Computed values

DFT (r2SCAN) run on potassium barium antimonide K2Ba5Sb4 (P-42m) finished: formation energy from the elements = -1.02 eV per atom
r²SCAN+rVV10 run on Eu4P2O (I4/mmm) finished: formation energy from the elements = -1.85 eV per atom
DFT (r2SCAN) run on ScZrAu2 (Pm) finished: volume per atom = 20.2 Å³ per atom
r²SCAN+U run on manganese selenite (Cc) finished: formation energy from the elements = -1.42 eV per atom; vs experimental value: MnSeO3 (amorphous): formation enthalpy = -165.9 kcal/mol (298 K, solution calorimetry)
DFT (r2SCAN) run on CuNiO(PO4) (C2/c) finished: formation energy from the elements = -1.55 eV per atom
r²SCAN+rVV10 run on protactinium uranium antimonide PaU3Sb5 (P6_3/mcm) (remark: the magnetic order is undecided) finished: net magnetization = 0.37 μB/atom
DFT (r2SCAN) run on rubidium lithium fluoride RbLi2F3 (Cmcm) finished: crystal density = 2.99 g/cm3, energy relative to competing phases = 71 meV per atom, cohesive energy = 4.09 eV per atom
DFT (r2SCAN) run on Co-Cu-Ga compound CoCu2Ga6 (I4/mmm) finished: crystal density = 7.24 g/cm3, energy relative to competing phases = 38 meV per atom, cohesive energy = 3.39 eV per atom, D(EF) = 0.38 per eV per atom
r²SCAN+rVV10 run on niobium vanadium oxide NbVO4 (I4_1/a) finished: formation energy from the elements = -2.85 eV per atom
HSEsol run on lead titanium oxide PbTi2O6 (P-31m) finished: theoretical minimum direct energy gap = 3.06 eV, theoretical Eg (with SOC) = 2.65 eV, crystal density = 6.68 g/cm3, energy relative to competing phases = 24 meV per atom
DFT (r2SCAN) run on cesium rubidium arsenide CsRb2As (Pmmn) finished: crystal density = 3.99 g/cm3, energy relative to competing phases = 11 meV per atom, cohesive energy = 1.66 eV per atom
DFT (r2SCAN) run on Ti-Pt compound TiPt (Pnma) finished: net magnetization = 0.00 μB/atom